First-principles data

## H2InAsO5 [P-1], Zn incorporated on the In sublattice, substitution level 1/4
PBEsol results
net spin moment of the cell: 1 μB
largest spin moment on one atom: 0.286 μB

## In7P2As3Sb2 [Cm], Fe substituting for In (site 1 of 7), 1 in 21
PBEsol results
remark: doubtful: the moment doesn't fit the electron count, so bands are partly filled on this k-mesh
net spin moment of the cell: 2.558 μB
largest spin moment on one atom: 2.233 μB